Simulation summary

## BiZr6Ti [P-3]
HSEsol results
DOS near E_F (about ±0.4 eV): 1.030 states/eV per atom

## Hf3C2Sb [P6_3/mmc], -1.5% biaxial strain in the (0001) plane
AM05 results
DOS near E_F (about ±0.4 eV): 0.312 states/eV per atom

## Ag2As2SeS [Pc]
LDA results
DOS near E_F (about ±0.4 eV): 0.427 states/eV per atom

## YZnAl [P63/mmc]
HISS results
DOS near E_F (about ±0.4 eV): 0.437 states/eV per atom